rhombohedral NaLiSc$_2$O$_4$ (R-3m, rhombohedral) | DFT (r2SCAN) | formation energy: -3.17 eV per atom
BeAl2S4 (I-4) | DFT (r2SCAN) | formation energy: -1.24 eV per atom
tetragonal WO$_3$ (I-42d, tetragonal) | r2SCAN+rVV10 | formation energy: -2.29 eV per atom; vs expt.: WO3 (yellow, P21/c): formation enthalpy -840 kJ/mol (298 K)
Cs6Gd4O9 (P-3) | DFT (r2SCAN) | formation energy: -2.49 eV per atom
monoclinic Be$_7$Te$_5$Se$_2$ (C2, monoclinic) | hybrid DFT (HSE06) | formation energy: -0.60 eV per atom
tetragonal Li$_2$MgOF$_2$ (I4/mmm, tetragonal) | DFT (r2SCAN) | formation energy: -3.09 eV per atom
orthorhombic KCuZrSe$_3$ (Cmcm, orthorhombic) | r2SCAN+rVV10 | formation energy: -1.32 eV per atom
rhombohedral Cs$_2$Zn$_8$O$_9$ (R-3m, rhombohedral) | r2SCAN+rVV10 | formation energy: -1.51 eV per atom